1. VCrAlB₂ [Cmcm]: PBEsol shear elastic modulus 152 GPa, Young's modulus 371 GPa